Calculated properties

- Ti2CN (space group P4/mmm), neutral C vacancy, 32-atom cell: PBE mean radial displacement of the defect's first coordination shell (positive outward) 0.091 Å, displacement d_max of the most displaced host atom 0.098 Å
- M'-YTaO4 (space group P2/c), neutral Ta vacancy, 24-atom cell: PBEsol mean radial displacement of the defect's first coordination shell (positive outward) 0.252 Å, displacement d_max of the most displaced host atom 0.738 Å
- ordered Sn0.2Si0.8C (space group P3m1), neutral Si-site vacancy (site 2 of 4), 40 atoms per supercell: PBEsol mean radial displacement of the defect's first coordination shell (positive outward) 0.258 Å, displacement d_max of the most displaced host atom 0.308 Å
- HfTaNbC3 (space group P3m1), neutral Ta-on-Hf antisite, 24-atom cell: r²SCAN mean radial displacement of the defect's first coordination shell (positive outward) -0.033 Å, displacement d_max of the most displaced host atom 0.034 Å
- Zr4MoC5 (space group R-3m), neutral C vacancy (site 3 of 3), 30-atom cell: PBE mean radial displacement of the defect's first coordination shell (positive outward) 0.194 Å, displacement d_max of the most displaced host atom 0.302 Å
- CSi5 (space group P-6m2), neutral C vacancy, 36-atom cell: r²SCAN (remark: doubtful: a label or description may not fit the structure that was computed) mean radial displacement of the defect's first coordination shell (positive outward) -0.230 Å
- Zn3MgS2Se2 (space group Amm2), neutral S-site vacancy, 32 atoms per supercell: PBEsol mean radial displacement of the defect's first coordination shell (positive outward) -0.189 Å, displacement d_max of the most displaced host atom 0.648 Å
- CuAu7 intermetallic (space group Fm-3m), neutral Au-site vacancy (next to 12 Au), 32 atoms per supercell: r²SCAN mean radial displacement of the defect's first coordination shell (positive outward) -0.065 Å, displacement d_max of the most displaced host atom 0.065 Å
- lithium titanium sulfide (LiTi3S6) (space group P-3m1), neutral Li-on-S antisite (site 3 of 3), 40 atoms per supercell: PBE+D3(BJ) mean radial displacement of the defect's first coordination shell (positive outward) 0.186 Å, displacement d_max of the most displaced host atom 0.350 Å
- AuMn intermetallic (space group Pm-3m), neutral Au-site vacancy, 32 atoms per supercell: PBEsol mean radial displacement of the defect's first coordination shell (positive outward) -0.077 Å, displacement d_max of the most displaced host atom 0.077 Å
- Hf2S2TeSe (space group P3m1), neutral S vacancy (site 2 of 4), 36-atom cell: PBE+D3(BJ) mean radial displacement of the defect's first coordination shell (positive outward) 0.249 Å, displacement d_max of the most displaced host atom 0.254 Å
- ordered Ge0.9Si0.1 (space group R3m), neutral Ge-site vacancy (site 5 of 9), 40 atoms per supercell: PBEsol mean radial displacement of the defect's first coordination shell (positive outward) -0.402 Å, displacement d_max of the most displaced host atom 0.688 Å
- Sc4InAl3N8 (space group C2/m), neutral N vacancy (next to 4 Al and 2 Sc), 48-atom cell: PBE mean radial displacement of the defect's first coordination shell (positive outward) 0.079 Å, displacement d_max of the most displaced host atom 0.102 Å
- Ga2In2P3As (space group Cmm2), neutral In-site vacancy, 32 atoms per supercell: r²SCAN mean radial displacement of the defect's first coordination shell (positive outward) -0.235 Å, displacement d_max of the most displaced host atom 0.430 Å
- ordered GaSe0.75S0.25 (space group P3m1), neutral Ga-site vacancy (site 1 of 4), 32 atoms per supercell: PBE+D3(BJ) mean radial displacement of the defect's first coordination shell (positive outward) -0.301 Å, displacement d_max of the most displaced host atom 1.413 Å
- ordered HgS0.5Se0.5 (space group P3m1), neutral Hg-on-Se antisite, 36-atom simulation cell, -3% equibiaxial strain parallel to (0001): PBE mean radial displacement of the defect's first coordination shell (positive outward) 0.174 Å, displacement d_max of the most displaced host atom 0.323 Å
- Pb2ZrTiO6 (lead zirconate titanate 50/50) (space group P4mm), neutral Pb-site vacancy (site 2 of 2), 30 atoms per supercell: PBE mean radial displacement of the defect's first coordination shell (positive outward) 0.064 Å, displacement d_max of the most displaced host atom 0.641 Å
- sodium cadmium antimonide (NaCdSb) (space group Pnma), neutral Cd-site vacancy, 24 atoms per supercell: r²SCAN mean radial displacement of the defect's first coordination shell (positive outward) -0.020 Å, displacement d_max of the most displaced host atom 0.274 Å
- TiHfCO (space group R3m), neutral Ti-on-Hf antisite, 28 atoms per supercell: r²SCAN mean radial displacement of the defect's first coordination shell (positive outward) -0.021 Å, displacement d_max of the most displaced host atom 0.025 Å
- NiSi2 (nickel disilicide) (space group I4/mcm), neutral Ni-on-Si antisite, 24-atom simulation cell, +0.8% equibiaxial strain parallel to (001): PBEsol mean radial displacement of the defect's first coordination shell (positive outward) 0.102 Å, displacement d_max of the most displaced host atom 0.181 Å
- scandium aluminum gallium nitride (Sc2AlGaN4) (space group P4/mmm), neutral Al-on-Sc antisite, 32 atoms per supercell: PBE mean radial displacement of the defect's first coordination shell (positive outward) -0.084 Å, displacement d_max of the most displaced host atom 0.144 Å
- Cr3Fe3Ge2 (space group P-6m2), neutral Ge vacancy (site 1 of 2), 24-atom cell: PBE mean radial displacement of the defect's first coordination shell (positive outward) -0.051 Å, displacement d_max of the most displaced host atom 0.063 Å
- LiF2H (space group R-3m), neutral F-site vacancy, 32-atom supercell, -2% in-plane biaxial strain, (0001)-oriented in the ordered crystal's frame: PBE mean radial displacement of the defect's first coordination shell (positive outward) -0.521 Å, displacement d_max of the most displaced host atom 0.521 Å
- NiS (nickel sulphide) (space group P-3m1), neutral Ni-site vacancy, 36 atoms per supercell: PBE mean radial displacement of the defect's first coordination shell (positive outward) -0.046 Å, displacement d_max of the most displaced host atom 0.195 Å
- Si4CGe3 (space group R3m), neutral Si vacancy (site 3 of 4), 32-atom cell: PBEsol mean radial displacement of the defect's first coordination shell (positive outward) 0.220 Å, displacement d_max of the most displaced host atom 0.564 Å
- barium cadmium antimonide (BaCd2Sb2) (space group P-3m1), neutral Sb-site vacancy, 30 atoms per supercell: PBEsol mean radial displacement of the defect's first coordination shell (positive outward) -0.293 Å, displacement d_max of the most displaced host atom 0.639 Å
- Al2Ga3As4Sb (space group R3m), neutral Ga-site vacancy (site 1 of 3), 30 atoms per supercell: PBEsol mean radial displacement of the defect's first coordination shell (positive outward) -0.389 Å, displacement d_max of the most displaced host atom 0.440 Å
- ordered Hf0.8Ti0.2N (space group R-3m), neutral Hf-site vacancy (site 2 of 2), 30 atoms per supercell: PBE mean radial displacement of the defect's first coordination shell (positive outward) 0.085 Å, displacement d_max of the most displaced host atom 0.158 Å
- lead hafnium titanium oxide (Pb2HfTiO6) (space group P4mm), neutral Hf-site vacancy, 40 atoms per supercell: PBEsol mean radial displacement of the defect's first coordination shell (positive outward) 0.148 Å, displacement d_max of the most displaced host atom 1.625 Å
- tantalum tungsten carbide (TaWC) (space group P3m1), neutral W-site vacancy, 27 atoms per supercell: r²SCAN mean radial displacement of the defect's first coordination shell (positive outward) 0.071 Å, displacement d_max of the most displaced host atom 0.097 Å
- aluminum indium oxide (AlInO3) (space group R3c), neutral In-site vacancy, 40 atoms per supercell: r²SCAN mean radial displacement of the defect's first coordination shell (positive outward) 0.127 Å, displacement d_max of the most displaced host atom 0.191 Å
- SiO2 (silicon(IV) oxide) (space group Pna21), neutral O-site vacancy (site 1 of 2), 24 atoms per supercell: PBE mean radial displacement of the defect's first coordination shell (positive outward) -0.305 Å, displacement d_max of the most displaced host atom 0.686 Å